Relaxed structures from a DFT study of the reaction Ge-Ge + HF → Ge-F + H-Ge of one molecule with one Ge-Ge bond in amorphous GeSe

They can include metastable forms, forms that only their symmetry keeps from distorting, and reference structures, such as a clean host or a free molecule. Many lattices were held, and may come from another functional. Learned potentials proposed many of the starting structures, and made any amorphous part.

A cell of the film after the reaction (1 F, 52 Ge, 1 H and 52 Se atoms), relaxed in r2SCAN+rVV10:
106
Lattice="14.0916 0.0484 0.2731 0.0524 14.2498 0.4409 0.2779 0.4466 14.1601" pbc="T T T"
Se 6.065 2.194 0.333
Se 13.595 0.63 0.393
Se 2.882 1.574 0.389
Se 10.571 6.452 0.463
Ge 0.769 6.48 0.747
Ge 3.303 6.849 0.652
Ge 0.715 2.528 0.832
Se 8.663 13.662 0.915
Ge 8.066 3.399 1.167
Se 2.103 10.883 1.36
Se 11.45 3.412 1.686
Ge 8.827 1.162 2.006
Ge 3.308 8.947 2.137
Ge 4.52 1.607 2.418
Ge 8.544 11.714 2.415
Se 3.613 5.255 2.638
Ge 5.99 6.367 2.602
Se 5.553 9.745 2.582
Se 4.513 13.366 2.745
Ge 13.168 6.625 2.921
Se 12.722 8.964 3
Ge 11.003 1.518 3.102
Se 0.569 2.719 3.204
Se 0.755 13.202 3.196
Se 8.913 7.941 3.304
Se 7.367 4.292 3.392
Ge 11.521 4.878 3.541
Ge 13.305 0.726 3.748
Ge 6.614 12.873 3.721
Se 7.364 0.839 3.954
Se 10.377 12.53 3.963
Ge 9.257 5.727 4.102
Se 2.303 8.504 4.368
Se 0.213 5.972 4.756
Ge 5.769 9.297 4.914
Ge 3.254 6.159 5.054
Se 5.764 6.793 5.067
Se 3.205 0.78 5.245
Ge 8.24 9.204 5.247
Se 10.348 2.147 5.313
Ge 12.074 8.957 5.302
Ge 10.226 10.653 5.435
Ge 12.794 3.915 5.501
Ge 1.395 13.364 5.486
Se 6.34 12.181 6.04
Se 13.452 0.293 6.091
Ge 3.616 9.622 6.123
Ge 9.145 14.155 6.103
Se 13.767 10.532 6.16
Ge 9.034 5.789 6.545
Ge 1.76 2.296 6.824
Ge 13.067 7.2 6.92
Ge 2.649 11.794 6.956
Ge 4.499 13.445 7.116
Se 11.369 5.312 7.188
Se 8.756 8.037 7.262
Se 3.769 3.633 7.737
Se 10.247 11.529 7.679
Se 7.432 0.751 7.824
Ge 7.599 4.111 7.831
Se 3.991 8.094 7.878
Ge 12.48 10.889 8.079
Ge 1.858 6.812 8.37
Se 1.678 0.545 8.63
Se 11.064 0.526 8.746
F 13.232 12.29 8.847
Ge 1.814 11.087 9.142
Se 13.608 3.689 9.164
Ge 5.15 14.504 9.333
Ge 9.568 3.934 9.436
Se 6.579 5.72 9.511
Ge 0.884 8.854 9.549
Se 12.546 9.122 9.623
Ge 8.852 0.532 9.655
H 3.224 10.78 9.709
Ge 11.586 2.616 9.777
Se 5.558 12.087 9.822
Ge 3.014 3.821 9.95
Ge 1.065 2.261 10.127
Ge 8.771 9.642 10.431
Se 10.329 5.941 10.514
Se 2.706 6.05 10.6
Ge 8.26 7.131 10.711
Se 8.463 2.486 11.18
Ge 1.004 12.058 11.276
Se 4.596 2.69 11.381
Ge 6.609 4.181 11.544
Se 8.98 12.917 11.562
Ge 6.738 12.109 11.827
Ge 1.223 9.626 11.916
Se 13.06 13.221 12.027
Se 11.679 2.354 12.139
Ge 13.713 1.178 12.165
Se 6.986 9.781 12.163
Se 10.483 9.542 12.34
Se 2.679 13.402 12.282
Se 3.569 9.532 12.444
Ge 12.071 7.541 12.528
Se 7.608 6.67 13.077
Ge 9.609 5.073 13.4
Se 0.743 4.861 13.568
Ge 3.67 11.688 13.557
Ge 4.368 4.032 13.651
Se 5.794 12.779 13.915
Se 13.919 8.786 13.983
Ge 8.851 8.746 14.11

A cell of the film with the gas or its products, at a minimum along the reaction's path (1 F, 52 Ge, 1 H and 52 Se atoms), relaxed in r2SCAN+rVV10:
106
Lattice="14.0916 0.0484 0.2731 0.0524 14.2498 0.4409 0.2779 0.4466 14.1601" pbc="T T T"
Se 2.924 1.569 0.346
Se 6.103 2.235 0.298
Se 13.617 0.616 0.365
Se 10.591 6.439 0.437
Ge 0.871 6.46 0.724
Ge 3.418 6.834 0.688
Ge 0.751 2.507 0.793
Se 8.677 13.646 0.92
Ge 8.112 3.431 1.145
Se 2.152 10.816 1.367
Se 11.475 3.413 1.656
Ge 8.851 1.177 1.976
Ge 3.429 8.935 2.183
Ge 4.562 1.623 2.37
Ge 8.584 11.731 2.465
Se 3.731 5.271 2.663
Ge 6.105 6.445 2.682
Se 5.643 9.786 2.671
Se 4.568 13.391 2.685
Ge 13.277 6.599 2.883
Se 12.759 8.921 2.948
Ge 11.036 1.511 3.063
Se 0.782 13.174 3.141
Se 0.603 2.688 3.162
Se 7.481 4.346 3.392
Se 8.968 8.037 3.365
Ge 11.602 4.89 3.495
Ge 13.333 0.695 3.702
Ge 6.64 12.917 3.72
Se 7.423 0.868 3.949
Se 10.422 12.572 4.013
Ge 9.368 5.799 4.08
Se 2.412 8.487 4.409
Se 0.31 5.953 4.713
Ge 5.862 9.351 5.022
Ge 3.342 6.154 5.07
Se 3.196 0.804 5.178
Se 5.855 6.828 5.156
Se 10.42 2.114 5.288
Ge 12.154 8.933 5.27
Ge 12.873 3.915 5.446
Ge 8.355 9.263 5.381
Ge 1.432 13.329 5.43
Ge 10.387 10.702 5.546
Se 6.295 12.246 6.022
Se 13.493 0.265 6.051
Se 13.926 10.393 6.055
Ge 9.219 14.137 6.066
Ge 3.681 9.666 6.181
Ge 9.15 5.786 6.519
Ge 1.748 2.283 6.789
Ge 13.131 7.189 6.902
Ge 2.641 11.814 7.011
Ge 4.469 13.519 7.1
Se 11.465 5.265 7.168
Se 8.962 8.008 7.312
Se 3.797 3.58 7.713
Se 10.67 11.668 7.732
Se 7.369 0.707 7.809
Ge 7.66 4.137 7.775
Se 4.058 8.263 8.031
Ge 12.935 10.904 8.15
Ge 1.987 6.867 8.296
F 6.916 10.104 8.323
Se 1.688 0.522 8.604
Se 11.027 0.554 8.724
H 6.405 10.809 8.749
Ge 5.015 0.391 8.847
Ge 1.088 11.287 8.908
Se 13.625 3.669 9.149
Ge 9.59 3.958 9.414
Se 6.643 5.769 9.434
Se 12.555 8.915 9.448
Ge 0.894 8.838 9.485
Ge 8.798 0.575 9.624
Ge 11.587 2.629 9.767
Ge 3.028 3.809 9.917
Se 5.179 12.159 9.872
Ge 1.07 2.242 10.113
Ge 8.922 9.708 10.373
Se 2.739 6.043 10.548
Se 10.384 5.953 10.482
Ge 8.334 7.192 10.636
Se 8.459 2.534 11.158
Ge 0.912 12.038 11.308
Se 4.629 2.724 11.353
Ge 6.626 4.261 11.488
Se 8.847 12.92 11.474
Ge 6.622 12.08 11.733
Ge 1.226 9.602 11.849
Se 7.024 9.784 12.012
Se 12.973 13.227 12.036
Ge 13.685 1.181 12.146
Se 11.678 2.393 12.132
Se 3.579 9.578 12.307
Se 10.591 9.578 12.348
Se 2.574 13.382 12.315
Ge 12.121 7.55 12.495
Se 7.652 6.717 13.012
Ge 9.613 5.087 13.346
Se 0.788 4.853 13.543
Ge 3.644 11.66 13.531
Ge 4.388 4.049 13.623
Se 5.758 12.75 13.848
Se 13.994 8.757 13.972
Ge 8.973 8.718 14.108

A cell of the film after the reaction (1 F, 52 Ge, 1 H and 52 Se atoms), relaxed in r2SCAN+rVV10:
106
Lattice="14.0916 0.0484 0.2731 0.0524 14.2498 0.4409 0.2779 0.4466 14.1601" pbc="T T T"
Se 6.066 2.047 0.308
Se 13.61 0.592 0.408
Se 2.868 1.52 0.423
Ge 3.152 6.727 0.723
Ge 0.625 6.499 0.835
Ge 0.705 2.514 0.86
Se 8.738 13.525 1.058
Ge 8.009 3.318 1.157
Se 2.088 10.845 1.393
Se 11.47 3.337 1.66
Ge 8.82 1.105 2.056
Ge 3.268 8.866 2.12
Ge 4.534 1.528 2.426
Se 5.548 9.6 2.466
Ge 5.919 6.218 2.616
Se 3.382 5.131 2.653
Ge 8.639 11.66 2.659
Se 4.55 13.284 2.832
Ge 12.921 6.645 2.94
Se 8.572 7.451 3.043
Ge 11.009 1.46 3.11
Se 0.556 2.71 3.231
Se 12.223 8.93 3.169
Se 0.772 13.195 3.215
Se 7.181 4.059 3.405
Ge 11.436 4.757 3.544
Ge 13.316 0.707 3.774
Ge 6.633 12.807 3.883
Se 7.415 0.764 4.057
Ge 9.112 5.391 4.1
Se 10.437 12.605 4.275
Se 2.311 8.492 4.389
H 9.101 10.005 4.39
Ge 5.733 9.13 4.791
Ge 8.171 8.89 4.918
Ge 3.053 6.082 5.016
Se 14.169 6.105 5
Se 5.609 6.667 5.067
Se 3.194 0.839 5.257
Se 10.367 2.14 5.318
Ge 12.803 3.924 5.499
Ge 1.427 13.366 5.5
Ge 12.018 8.955 5.57
Se 13.487 0.304 6.123
Ge 3.699 9.668 6.107
Se 13.922 10.379 6.112
Ge 10.569 10.969 6.068
Se 6.276 12.207 6.196
Ge 9.199 14.176 6.216
Ge 8.962 5.683 6.53
F 8.829 10.861 6.553
Ge 1.744 2.343 6.835
Se 8.851 8.002 7.002
Ge 2.699 11.823 7.007
Ge 13.017 7.121 7.073
Se 11.295 5.236 7.195
Ge 4.481 13.536 7.169
Se 3.785 3.627 7.771
Se 7.302 0.841 7.938
Ge 7.521 4.158 7.984
Se 4.189 8.341 7.995
Se 11.072 11.961 8.162
Ge 2.146 6.888 8.344
Ge 13.195 10.924 8.308
Se 1.606 0.598 8.653
Se 10.97 0.765 8.816
Ge 4.957 0.343 8.967
Ge 1.318 11.267 8.992
Se 13.59 3.806 9.245
Ge 9.535 4.083 9.539
Se 12.729 8.926 9.549
Se 6.562 5.868 9.602
Ge 1.073 8.832 9.583
Ge 8.747 0.724 9.741
Ge 11.551 2.797 9.901
Se 5.316 12.137 9.883
Ge 3.032 3.824 9.984
Ge 1.029 2.323 10.165
Ge 8.779 9.79 10.386
Se 2.809 6.066 10.618
Se 10.315 6.099 10.566
Ge 8.25 7.299 10.769
Se 8.425 2.674 11.314
Ge 0.976 12.076 11.346
Se 4.625 2.695 11.395
Ge 6.53 4.344 11.637
Se 8.846 13.073 11.586
Ge 6.622 12.212 11.815
Ge 1.272 9.64 11.941
Se 13.013 13.272 11.973
Ge 13.672 1.221 12.193
Se 11.669 2.448 12.244
Se 10.592 9.604 12.208
Se 7.071 9.93 12.196
Ge 12.156 7.582 12.444
Se 3.622 9.639 12.41
Se 2.604 13.445 12.357
Se 7.658 6.857 13.161
Ge 9.585 5.155 13.402
Se 0.716 4.864 13.621
Ge 3.649 11.734 13.606
Ge 4.402 3.964 13.695
Se 5.744 12.845 13.946
Se 13.916 8.844 14.004
Ge 9.079 8.869 14.108
Se 10.941 6.94 14.565

A cell of the film with the gas or its products, at a minimum along the reaction's path (1 F, 52 Ge, 1 H and 52 Se atoms), relaxed in r2SCAN+rVV10:
106
Lattice="14.0335 0.3894 -0.0384 0.3853 14.0946 -0.0545 -0.0326 -0.0548 14.224" pbc="T T T"
Ge 8.616 1.004 -0.007
Se 0.422 7.604 0.081
Se 12.145 5.156 0.243
Ge 0.401 5.287 0.412
Ge 4.163 7.992 0.961
Se 8.788 5.858 1.135
Ge 4.302 11.896 1.145
Se 8.359 11.881 1.07
Ge 2.993 2.173 1.245
Se 6.573 8.298 1.424
Ge 10.473 11.027 1.834
Ge 6.43 10.679 2.009
Se 4.903 0.76 2.14
Se 13.001 1.71 2.229
Se 8.219 1.966 2.345
Se 0.325 10.403 2.283
Se 4.925 4.617 2.417
Ge 9.375 4.055 2.526
Se 1.254 4.631 2.523
Ge 0.582 8.078 2.464
Se 10.463 8.907 2.93
Ge 2.946 7.769 3.046
Ge 1.322 1.309 3.093
Ge 11.73 3.477 3.24
Se 11.347 12.757 3.176
Se 2.073 13.086 3.391
Ge 5.966 2.652 3.604
Ge 7.734 7.896 3.746
Se 3.58 9.956 3.738
Ge 13.328 5.274 3.896
Ge 12.996 11.285 4.183
Ge 3.889 5.844 4.263
Se 7.235 10.438 4.332
Ge 13.347 7.705 4.441
Se 8.322 4.761 4.567
Se 11.212 2.149 5.13
Ge 11.549 9.376 5.147
Ge 0.739 12.401 5.275
Se 5.696 7.105 5.367
Ge 1.207 1.735 5.506
Ge 5.15 9.536 5.497
Se 6.772 0.177 5.564
Se 0.231 3.977 5.981
Se 1.138 7.487 6.049
Ge 9.394 3.287 6.106
Se 3.365 1.671 6.416
Ge 2.357 5.383 6.376
Ge 9.647 11.467 6.548
Se 2.218 11.07 6.581
Se 13.858 0.576 6.699
Ge 5.786 12.731 6.905
Se 8.744 8.029 7.04
Ge 8.077 1.384 7.095
Se 10.407 13.978 7.103
Se 10.509 4.748 7.626
Se 6.524 4.794 7.813
Ge 4.432 9.031 7.984
Ge 8.559 5.948 8.194
Se 13.246 10.861 8.171
Se 7.701 11.561 8.184
Ge 7.011 9.217 8.335
Ge 2.505 12.38 8.574
Ge 2.772 0.903 8.741
Ge 10.974 11.157 8.713
Ge 3.564 5.989 8.833
Se 5.511 14.05 9.085
Se 0.414 3.472 9.304
Ge 6.992 1.481 9.362
Ge 10.69 13.514 9.458
Se 4.125 10.824 9.602
Se 3.763 3.713 9.83
Ge 0.39 11.833 9.848
F 8.894 3.301 9.955
Ge 6.126 3.77 10.014
Se 1.518 6.87 10.184
Ge 12.927 14.119 10.261
Se 5.37 7.246 10.527
Ge 8.276 8.848 10.481
Se 10.586 9.639 10.545
Se 8.824 6.403 10.576
Ge 13.605 2.197 10.69
Se 8.764 14.193 10.732
H 8.857 3.11 10.911
Ge 0.261 5.064 11.098
Se 11.539 3.303 11.389
Ge 6.693 5.584 11.729
Ge 3.334 8.018 11.871
Se 0.652 10.71 11.923
Ge 11.871 5.729 11.982
Ge 3.415 0.09 12.069
Ge 9.533 11.257 12.499
Se 12.148 13.969 12.527
Se 4.781 2.116 12.713
Se 7.778 9.462 12.661
Se 8.601 3.086 13.029
Se 1.642 3.973 12.966
Ge 0.249 1.887 13.115
Se 5.519 12.664 13.188
Se 3.957 6.246 13.563
Ge 13.512 12.238 13.753
Ge 11.858 2.457 13.877
Se 1.745 0.21 14.048
Se 3.517 9.907 14.034
Se 11.5 10.428 13.973
Ge 6.024 0.657 14.147
Ge 6.914 4.517 14.168

A cell of the film with the gas or its products, at a minimum along the reaction's path (1 F, 52 Ge, 1 H and 52 Se atoms), relaxed in r2SCAN+rVV10:
106
Lattice="14.0335 0.3894 -0.0384 0.3853 14.0946 -0.0545 -0.0326 -0.0548 14.224" pbc="T T T"
Ge 8.599 1.035 0.024
Se 0.415 7.597 0.115
Se 12.149 5.146 0.242
Ge 0.407 5.281 0.443
Ge 4.148 7.982 0.983
Se 8.823 5.833 1.119
Se 8.355 11.852 1.102
Ge 2.987 2.158 1.248
Ge 4.291 11.882 1.176
Se 6.555 8.272 1.471
Ge 10.471 11.009 1.887
Ge 6.414 10.653 2.034
Se 4.876 0.747 2.174
Se 12.977 1.719 2.238
Se 0.302 10.393 2.311
Se 8.195 1.967 2.379
Se 4.926 4.626 2.427
Ge 9.35 4.055 2.546
Ge 0.571 8.071 2.501
Se 1.242 4.618 2.557
Se 10.452 8.893 2.989
Ge 1.316 1.301 3.109
Ge 2.937 7.76 3.073
Se 11.336 12.745 3.228
Ge 11.705 3.484 3.265
Se 2.048 13.077 3.406
Ge 5.944 2.659 3.631
Ge 7.703 7.89 3.817
Se 3.561 9.949 3.768
Ge 13.313 5.27 3.93
Ge 12.99 11.27 4.224
Ge 3.876 5.831 4.283
Se 7.214 10.438 4.364
Ge 13.348 7.698 4.488
Se 8.27 4.736 4.579
Se 11.202 2.14 5.139
Ge 11.551 9.364 5.198
Ge 0.733 12.391 5.306
Se 5.664 7.107 5.414
Ge 1.19 1.725 5.528
Ge 5.128 9.542 5.533
Se 6.767 0.197 5.593
Se 0.218 3.965 6.008
Ge 9.406 3.304 6.122
Se 1.14 7.47 6.096
Se 3.351 1.68 6.441
Ge 2.359 5.358 6.409
Se 2.235 11.088 6.614
Ge 9.643 11.44 6.584
Se 13.843 0.568 6.723
Se 8.714 8.086 7.034
Ge 5.795 12.753 6.952
Ge 8.096 1.385 7.12
Se 10.414 13.96 7.101
Se 10.579 4.893 7.474
Se 6.579 4.784 7.816
Ge 4.429 9.066 8.04
Ge 8.597 5.985 8.155
Se 13.261 10.864 8.199
Se 7.709 11.583 8.235
Ge 7.007 9.244 8.385
Ge 2.511 12.415 8.602
Ge 10.985 11.139 8.738
Ge 2.793 0.936 8.784
Ge 3.607 5.98 8.86
Se 5.538 14.083 9.129
Se 0.432 3.469 9.341
Ge 7.049 1.486 9.397
Ge 10.695 13.498 9.454
F 9.081 3.186 9.559
Se 4.146 10.88 9.635
Se 3.844 3.713 9.863
Ge 0.401 11.844 9.877
Ge 6.217 3.777 10.033
H 9.853 3.166 10.148
Se 1.551 6.86 10.216
Ge 12.915 14.113 10.284
Se 8.869 6.39 10.55
Se 5.4 7.23 10.518
Ge 8.313 8.844 10.507
Se 10.603 9.652 10.59
Ge 13.546 2.213 10.698
Se 8.828 14.236 10.769
Ge 0.281 5.067 11.13
Se 11.484 3.341 11.428
Ge 6.75 5.59 11.738
Ge 3.376 8.021 11.874
Ge 11.88 5.778 12
Se 0.646 10.721 11.956
Ge 3.41 0.064 12.088
Se 12.12 13.963 12.546
Ge 9.463 11.245 12.612
Se 4.757 2.089 12.749
Se 7.79 9.364 12.706
Se 8.477 3.03 12.962
Se 1.65 3.963 12.998
Ge 0.224 1.9 13.118
Se 5.504 12.641 13.221
Se 3.965 6.254 13.565
Ge 13.49 12.245 13.777
Se 1.695 0.209 14.046
Ge 11.864 2.442 13.972
Se 11.479 10.423 14.016
Se 3.494 9.899 14.066
Ge 6.013 0.635 14.186
Ge 6.929 4.496 14.18

A cell of the film with the gas or its products, at a minimum along the reaction's path (1 F, 52 Ge, 1 H and 52 Se atoms), relaxed in r2SCAN+rVV10:
106
Lattice="14.0335 0.3894 -0.0384 0.3853 14.0946 -0.0545 -0.0326 -0.0548 14.224" pbc="T T T"
Se 0.565 7.507 0.165
Se 12.22 5.074 0.482
Ge 0.475 5.199 0.525
Ge 4.194 7.967 0.901
Se 8.472 11.844 0.947
Ge 3.105 2.081 1.068
Se 9.06 5.777 1.146
Ge 4.361 11.857 1.057
Se 6.598 8.235 1.387
Se 5.468 4.547 1.715
Ge 10.56 10.981 1.79
Ge 6.528 10.651 1.878
Se 4.995 0.683 2.045
Se 8.38 1.868 2.317
Se 0.435 10.341 2.299
Se 13.101 1.654 2.373
Ge 9.514 3.97 2.599
Se 1.384 4.546 2.611
Ge 0.73 8.026 2.551
Se 10.535 8.876 2.898
Ge 1.484 1.312 3.093
Ge 3.107 7.622 3.092
Se 11.445 12.723 3.105
Ge 6.123 2.702 3.31
Ge 11.866 3.429 3.401
Se 2.195 13.077 3.428
Se 3.675 9.871 3.654
Ge 7.758 7.928 3.801
Ge 13.476 5.246 4.03
Ge 4.22 5.655 4.232
Se 7.357 10.481 4.182
Ge 13.078 11.264 4.17
Ge 13.36 7.705 4.455
Se 8.336 4.713 4.553
Ge 11.567 9.385 5.125
Se 11.268 2.114 5.263
Ge 0.817 12.401 5.274
Se 5.751 7.183 5.419
Ge 1.363 1.734 5.528
Ge 5.251 9.674 5.455
Se 6.767 0.209 5.605
Ge 9.416 3.281 6.137
Se 0.439 4.011 6.12
Ge 2.412 5.702 6.274
Se 0.949 7.61 6.262
Se 3.476 1.653 6.516
Se 2.266 11.026 6.587
Ge 9.598 11.505 6.614
Se 13.952 0.588 6.689
Se 8.737 8.086 7.009
Ge 8.102 1.381 7.092
Ge 5.741 12.894 7.123
Se 10.438 13.965 7.181
Se 10.51 4.801 7.576
Se 6.512 4.779 7.922
Ge 4.518 9.135 8.062
Se 13.266 10.989 8.098
Ge 8.558 5.978 8.184
Se 7.71 11.625 8.309
Ge 7.092 9.282 8.399
Ge 2.575 12.385 8.549
Ge 10.994 11.156 8.721
Ge 2.797 0.864 8.795
Ge 2.911 5.785 8.879
Se 5.204 0.21 9.239
Se 0.128 3.518 9.41
Ge 7.462 1.732 9.468
Ge 10.692 13.471 9.548
F 8.82 2.938 9.587
Se 4.111 10.869 9.742
Se 4.71 7.196 9.841
Ge 0.435 11.883 9.817
Se 3.614 3.77 9.948
Se 1.098 6.893 10.203
H 6.478 2.768 10.28
Ge 5.897 4.539 10.326
Ge 12.909 14.089 10.356
Se 8.901 6.353 10.498
Ge 8.452 8.726 10.454
Se 10.737 9.56 10.495
Ge 13.346 2.239 10.808
Se 8.771 14.109 10.826
Ge 14.003 5.422 11.21
Se 11.265 3.242 11.613
Ge 3.044 8.264 11.609
Se 0.639 10.625 11.829
Ge 3.808 14.06 11.944
Ge 11.619 5.653 12.268
Ge 6.34 6.444 12.266
Ge 9.662 11.158 12.471
Se 4.687 2.021 12.709
Se 7.955 9.308 12.661
Se 12.223 13.909 12.653
Se 8.149 3.137 12.883
Se 1.578 3.943 12.968
Se 5.561 12.569 13.093
Ge 0.196 1.839 13.158
Se 3.97 6.375 13.221
Ge 13.621 12.127 13.759
Se 1.711 0.152 14.031
Ge 6.079 0.574 14.048
Se 3.52 9.868 13.972
Se 11.614 10.339 13.952
Ge 8.634 1.069 14.082
Ge 11.891 2.4 14.105
Ge 7.097 4.831 14.171

A cell of the film after the reaction (1 F, 52 Ge, 1 H and 52 Se atoms), relaxed in r2SCAN+rVV10:
106
Lattice="14.0335 0.3894 -0.0384 0.3853 14.0946 -0.0545 -0.0326 -0.0548 14.224" pbc="T T T"
Se 0.565 7.501 0.183
Se 12.228 5.061 0.495
Ge 0.482 5.192 0.538
Ge 4.182 7.961 0.904
Se 8.481 11.84 0.939
Ge 3.138 2.078 1.037
Se 9.065 5.776 1.143
Ge 4.364 11.856 1.052
Se 6.589 8.231 1.386
Se 5.468 4.536 1.687
Ge 10.565 10.976 1.792
Ge 6.531 10.648 1.867
Se 5.01 0.672 2.034
Se 8.388 1.868 2.307
Se 0.433 10.34 2.304
Se 13.112 1.654 2.387
Ge 9.519 3.972 2.599
Se 1.391 4.547 2.626
Ge 0.727 8.027 2.568
Se 10.537 8.874 2.904
Ge 1.507 1.318 3.084
Ge 3.106 7.626 3.105
Se 11.445 12.726 3.099
Ge 6.129 2.704 3.292
Ge 11.87 3.428 3.41
Se 2.203 13.079 3.426
Se 3.678 9.881 3.643
Ge 7.753 7.934 3.806
Ge 13.48 5.246 4.044
Se 7.36 10.492 4.17
Ge 13.077 11.271 4.173
Ge 4.217 5.669 4.264
Se 8.329 4.71 4.549
Ge 13.351 7.707 4.468
Ge 11.56 9.394 5.132
Se 11.262 2.111 5.266
Ge 0.822 12.408 5.271
Se 5.749 7.209 5.43
Ge 5.25 9.703 5.449
Ge 1.383 1.731 5.522
Se 6.776 0.214 5.6
Ge 9.412 3.283 6.137
Se 0.458 4.01 6.128
Ge 2.408 5.725 6.286
Se 0.926 7.616 6.286
Se 3.491 1.638 6.519
Se 2.256 11.018 6.587
Ge 9.589 11.513 6.616
Se 13.96 0.597 6.682
Se 8.741 8.094 7.007
Ge 8.101 1.386 7.096
Ge 5.732 12.908 7.107
Se 10.436 13.972 7.192
Se 10.511 4.807 7.568
Se 6.514 4.782 7.911
Ge 4.526 9.134 8.056
Se 13.251 11.02 8.073
Ge 8.559 5.983 8.178
Se 7.698 11.63 8.305
Ge 7.096 9.285 8.402
Ge 2.578 12.374 8.55
Ge 10.984 11.158 8.721
Ge 2.797 0.855 8.796
Ge 2.894 5.784 8.884
Se 5.205 0.208 9.236
Se 0.116 3.512 9.42
Ge 7.462 1.742 9.47
F 8.825 2.942 9.585
Ge 10.682 13.47 9.56
Se 4.104 10.858 9.749
Se 4.695 7.195 9.828
Ge 0.429 11.877 9.812
Se 3.611 3.773 9.946
Se 1.085 6.888 10.209
H 6.474 2.771 10.266
Ge 5.891 4.568 10.316
Ge 12.903 14.081 10.369
Se 8.904 6.354 10.493
Ge 8.463 8.727 10.454
Se 10.75 9.556 10.489
Ge 13.336 2.233 10.819
Se 8.763 14.12 10.834
Ge 13.995 5.416 11.22
Se 11.258 3.233 11.63
Ge 3.034 8.284 11.603
Se 0.58 10.564 11.793
Ge 3.804 14.047 11.934
Ge 11.614 5.642 12.285
Ge 6.342 6.474 12.275
Ge 9.681 11.155 12.477
Se 4.685 2.008 12.703
Se 7.97 9.306 12.664
Se 12.229 13.891 12.667
Se 8.133 3.144 12.867
Se 1.579 3.938 12.975
Se 5.561 12.557 13.083
Ge 0.199 1.832 13.163
Se 3.965 6.385 13.212
Ge 13.634 12.096 13.747
Se 1.717 0.142 14.025
Ge 6.089 0.56 14.035
Se 3.506 9.866 13.976
Se 11.622 10.324 13.957
Ge 8.642 1.077 14.069
Ge 11.901 2.387 14.126
Ge 7.099 4.841 14.161

A cell of the film with the gas or its products, at a minimum along the reaction's path (1 F, 52 Ge, 1 H and 52 Se atoms), relaxed in r2SCAN+rVV10:
106
Lattice="14.0916 0.0484 0.2731 0.0524 14.2498 0.4409 0.2779 0.4466 14.1601" pbc="T T T"
Se 13.615 0.619 0.368
Se 6.08 2.24 0.383
Se 2.982 1.621 0.637
Ge 0.818 6.431 0.711
Ge 3.359 6.814 0.68
Ge 0.743 2.49 0.863
Se 8.61 13.652 0.982
Ge 8.084 3.431 1.197
Se 2.1 10.846 1.276
Se 11.447 3.398 1.681
Ge 8.808 1.175 2.042
Ge 3.348 8.943 2.148
Ge 8.557 11.735 2.522
Ge 4.665 1.676 2.575
Se 5.566 9.796 2.609
Se 3.644 5.263 2.685
Ge 6.015 6.414 2.674
Se 4.588 13.442 2.788
Ge 13.204 6.583 2.86
Se 12.685 8.908 2.905
Ge 11.011 1.498 3.088
Se 0.52 2.7 3.229
Se 0.808 13.211 3.174
Se 8.907 8.015 3.335
Se 7.398 4.336 3.427
Ge 11.528 4.885 3.518
Ge 13.298 0.684 3.73
Ge 6.638 12.9 3.824
Se 10.415 12.579 4.035
Se 7.433 0.848 4.054
Ge 9.284 5.791 4.103
Se 2.332 8.51 4.382
Se 0.247 5.967 4.693
Ge 5.786 9.354 4.951
Ge 3.254 6.174 5.069
Se 5.773 6.844 5.138
Ge 12.094 8.925 5.231
Se 3.206 0.817 5.29
Se 10.418 2.121 5.316
Ge 8.281 9.29 5.308
Ge 12.799 3.942 5.483
Ge 10.333 10.693 5.529
Ge 1.423 13.376 5.468
Se 13.843 10.413 5.999
Se 13.462 0.267 6.081
Ge 3.621 9.69 6.14
Se 6.282 12.199 6.123
Ge 9.249 14.134 6.139
Ge 9.031 5.836 6.543
Ge 1.743 2.328 6.842
Ge 13.057 7.196 6.879
Ge 2.586 11.818 7.02
Se 11.35 5.323 7.18
Ge 4.445 13.475 7.199
Se 8.79 8.078 7.299
Se 10.59 11.63 7.735
Se 3.764 3.594 7.797
Ge 7.543 4.186 7.814
Se 7.373 0.746 7.851
Se 4.029 8.32 8.01
Ge 12.853 10.869 8.102
Ge 1.984 6.852 8.256
Se 1.568 0.577 8.654
Se 11.025 0.555 8.749
Ge 0.975 11.261 8.856
Se 13.496 3.769 9.147
Ge 9.484 3.957 9.428
Ge 0.842 8.808 9.411
Se 12.498 8.876 9.402
Ge 5.176 14.42 9.422
Se 6.56 5.817 9.506
Ge 8.802 0.559 9.67
Se 5.603 11.956 9.73
Ge 11.504 2.658 9.768
Ge 2.934 3.839 9.982
Ge 0.924 2.324 10.114
Ge 8.818 9.69 10.447
Se 10.306 5.938 10.507
Se 2.657 6.099 10.548
Ge 8.277 7.188 10.713
Se 8.382 2.535 11.172
Ge 0.8 11.948 11.248
Se 4.594 2.828 11.424
Ge 6.59 4.291 11.531
Se 8.917 12.968 11.603
Ge 1.212 9.516 11.794
Ge 6.709 12.069 11.773
Se 2.789 13.061 11.885
Ge 13.576 1.257 12.15
Se 11.523 2.368 12.143
H 2.392 0.599 12.227
F 2.217 1.569 12.244
Se 7.074 9.796 12.235
Se 12.969 13.218 12.172
Se 3.568 9.418 12.3
Se 10.608 9.519 12.278
Ge 12.129 7.462 12.434
Se 7.635 6.725 13.093
Ge 9.569 5.053 13.361
Ge 3.658 11.528 13.469
Se 0.809 4.798 13.558
Ge 4.353 4.062 13.753
Se 5.686 12.763 13.818
Se 13.962 8.71 13.916
Ge 9.043 8.716 14.124
Se 10.919 6.825 14.549
